- cubic Cu (copper) (space group No. 225), Sn solute atom at the (100) surface, on unreconstructed stepped (9 -1 1) with 11.4 Å terraces and step edges parallel to [011], one Sn every 7.6 Å along the step direction: RPBE on rescaled PBEsol geometries (remark: not checked against measurements) E<sub>terrace</sub> − E<sub>step</sub> (total energies at the most stable site of each kind, positive if the step is preferred) 0.10 eV, step energy change Δβ per unit length (Sn moved from terrace to step) -12 meV/Å, log₁₀(θ<sub>step</sub>/θ<sub>terrace</sub>) for the most favorable step and terrace sites in the dilute Boltzmann limit at 25 °C 1.6, log₁₀(θ<sub>step</sub>/θ<sub>terrace</sub>) for the most favorable step and terrace sites in the dilute Boltzmann limit at 200 °C 1.0, log₁₀(θ<sub>step</sub>/θ<sub>terrace</sub>) for the most favorable step and terrace sites in the dilute Boltzmann limit at 400 °C 0.7
- hexagonal Ru (ruthenium) (space group No. 194), Ag solute atom at the (0001) surface, unreconstructed vicinal (01-19) surface, close-packed A-type step (square microfacet), alternating A and B steps, average terrace width 10.5 Å, one Ag per 8.1 Å of step length: RPBE on rescaled PBEsol geometries (remark: not checked against measurements; a single point with large forces left, so relaxing it would change the energy) E<sub>terrace</sub> − E<sub>step</sub> (total energies at the most stable site of each kind, positive if the step is preferred) 0.46 eV, step energy change Δβ per unit length (Ag moved from terrace to step) -57 meV/Å, log₁₀(θ<sub>step</sub>/θ<sub>terrace</sub>) for the most favorable step and terrace sites in the dilute Boltzmann limit at 25 °C 7.9, log₁₀(θ<sub>step</sub>/θ<sub>terrace</sub>) for the most favorable step and terrace sites in the dilute Boltzmann limit at 200 °C 5.0, log₁₀(θ<sub>step</sub>/θ<sub>terrace</sub>) for the most favorable step and terrace sites in the dilute Boltzmann limit at 400 °C 3.5